Simulation summary

Task: estimate the ωB97X-D3(BJ) result for gaseous GaH2(hmds)⁻ (doublet, anion of: (bis(trimethylsilyl)amido)dihydridogallium).
Answer: Ga–H distance (center to ligand) 1.622 Å, Ga–N interatomic distance 1.985 Å, H-Ga-H bond angle 112 degrees, H-Ga-N bond angle (min.) 106 degrees and largest H–Ga–N bond angle 108 degrees